First-principles data

| crystal | system | functional | remark | dissociation energy at 0 K [eV] |
|---|---|---|---|---|
| the gas-phase dissociation CrO2(OH)⁺ → CrO2⁺ + OH | - | ωB97M-V//ωB97X-D3(BJ) | not checked against measurements; the double hybrid and the other functionals disagree; unsure, as CCSD(T) disagrees | 3.27 |
| the gas-phase dissociation Mo(allyl)⁺ → Mo⁺ + allyl | - | ωB97M-V//ωB97X-D3(BJ) | not checked against measurements | 2.75 |
| gas-phase dissociation MoCp(OMe)2⁻ → MoCp(OMe)⁻ + OCH3 | - | ωB97M-V//ωB97X-D3(BJ) | not checked against measurements | 3.59 |
| the gas-phase dissociation SiF2ClI⁻ → SiF2Cl⁻ + I | - | ωB97M-V//ωB97X-D3(BJ) | not checked against measurements | 1.50 |
| NbF4⁻(g) → NbF3⁻(g) + F(g) | - | ωB97M-V//ωB97X-D3(BJ) | not checked against measurements; a ground state's spin is unsure | 6.29 |
| gas-phase dissociation Ir(SiH3)⁺ (rearranged) → Ir + SiH3⁺ | - | ωB97M-V//ωB97X-D3(BJ) | not checked against measurements | 3.92 |
| unimolecular decomposition CClBr⁻ → Cl⁻ + CBr in vacuum | - | ωB97M-V//ωB97X-D3(BJ) | not checked against measurements | 1.56 |
| the gas-phase dissociation ZnH(OEt)⁻ → ZnH + OEt⁻ | - | ωB97M-V//ωB97X-D3(BJ) | not checked against measurements; the ion is at best metastable | 2.01 |
| the gas-phase dissociation PdCp(NH2)⁺ → PdCp⁺ + NH2 | - | ωB97M-V//ωB97X-D3(BJ) | not checked against measurements | 1.91 |
| gas-phase dissociation GeH3(NiPr2)⁺ → GeH3 + NiPr2⁺ (rearranged) | - | ωB97M-V//ωB97X-D3(BJ) | not checked against measurements | 0.67 |
| removal of one neutral C2H4 fragment from the free InF3(C2H4)⁻ ion to leave InF3⁻ | - | ωB97M-V//ωB97X-D3(BJ) | not checked against measurements | 0.16 |
| bond cleavage in isolated MoO(OH)2⁻ giving MoO(OH) + OH⁻ | - | ωB97M-V//ωB97X-D3(BJ) | not checked against measurements | 3.97 |
| the gas-phase dissociation Ga(allyl)Me2⁻ → Ga(allyl)Me⁻ + CH3 | - | ωB97M-V//ωB97X-D3(BJ) | not checked against measurements | 1.95 |
| gas-phase dissociation TeHPh⁺ → TeH + Ph⁺ | - | ωB97M-V//ωB97X-D3(BJ) | not checked against measurements | 2.84 |
| unimolecular decomposition CoOBr⁻ → Br⁻ + CoO in vacuum | - | ωB97M-V//ωB97X-D3(BJ) | not checked against measurements | 3.05 |
| gas-phase dissociation TaCl2(OMe)⁻ → TaCl2⁻ + OCH3 | - | ωB97M-V//ωB97X-D3(BJ) | not checked against measurements; a ground state's spin is unsure | 4.20 |
| unimolecular decomposition WHF5⁻ → H⁻ + WF5 in vacuum | - | ωB97M-V//ωB97X-D3(BJ) | not checked against measurements | 4.32 |
| the gas-phase dissociation NiBr⁻ → Ni⁻ + Br | - | ωB97M-V//ωB97X-D3(BJ) | not checked against measurements; includes a large, rough spin-orbit shift; the double hybrid and the other functionals disagree; a ground state's spin is unsure | 3.74 |
| cleavage of free H3PO3⁺ into HOPHO2 and H with the charge retained on the H fragment | parent molecule: phosphonic acid | ωB97M-V//ωB97X-D3(BJ) | not checked against measurements | 7.74 |
| gas-phase dissociation dmp⁺ (rearranged) → (CH3)2NCH2CH2 + CH2⁺ | parent molecule: 3-dimethylaminopropyl radical | ωB97M-V//ωB97X-D3(BJ) | not checked against measurements | 9.56 |
| reaction AlBr3(C2H4)⁺(g) → AlBr3⁺(g) + C2H4(g) | - | ωB97M-V//ωB97X-D3(BJ) | not checked against measurements | 1.33 |
| the gas-phase dissociation InMe(iBu)⁺ → In(iBu)⁺ + CH3 | - | ωB97M-V//ωB97X-D3(BJ) | not checked against measurements | 2.46 |
| the gas-phase dissociation MgCpBr⁻ → MgCp + Br⁻ | - | ωB97M-V//ωB97X-D3(BJ) | not checked against measurements | 1.36 |
| cleavage of free WF5(SH)⁺ into WF4(SH) and F with the charge retained on the F fragment | - | ωB97M-V//ωB97X-D3(BJ) | not checked against measurements | 11.51 |
| gas-phase dissociation ZrPhCl3⁻ → ZrPhCl2 + Cl⁻ | - | ωB97M-V//ωB97X-D3(BJ) | not checked against measurements | 2.97 |
| the gas-phase dissociation ZnMe(OH)⁺ → Zn(OH)⁺ + CH3 | - | ωB97M-V//ωB97X-D3(BJ) | not checked against measurements | 1.76 |
| cleavage of free TiCl3(OAc)⁺ into TiCl2(OAc) and Cl with the charge retained on the Cl fragment | - | ωB97M-V//ωB97X-D3(BJ) | not checked against measurements | 5.80 |
| gas-phase dissociation SiMe3(dmp)⁺ (rearranged) → SiMe2(dmp) + CH3⁺ | dmp: 3-dimethylaminopropyl | ωB97M-V//ωB97X-D3(BJ) | not checked against measurements | 6.47 |
| bond cleavage in isolated TaCl4(OAc)⁻ giving TaCl4 + OAc⁻ | - | ωB97M-V//ωB97X-D3(BJ) | not checked against measurements | 3.57 |
| gas-phase dissociation Ru(Me-amd)2(CO)2⁻ → Ru(Me-amd)(CO)2⁻ + Me-amd | Me-amd: N,N'-dimethylacetamidinato | ωB97M-V//ωB97X-D3(BJ) | not checked against measurements | 1.78 |
| the gas-phase dissociation SiHFBrI⁻ → SiHFBr + I⁻ | - | ωB97M-V//ωB97X-D3(BJ) | not checked against measurements | 1.19 |
| gas-phase fragmentation of the loose ion–neutral complex HCOCl⁻ to Cl⁻ + HCO | - | ωB97M-V//ωB97X-D3(BJ) | not checked against measurements | 0.61 |